Ag2ZnSiO4 in Pc was studied in DD-PBE0, where its theoretical electronic band gap equals 2.6 eV.
Within PBEsol, Al2 Ba1 O6 Zr1 in P4/mmm is found to have a theoretical electronic band gap of 1.7 eV.
Within SOGGA11, Ag3 Al2 Ta1 in P6₃/mmc is found to have a theoretical electronic band gap of 0.0 eV.
Al2 La1 Lu1 O6 in P3̄m1 was studied in PBEsol, where its theoretical electronic band gap equals 3.2 eV.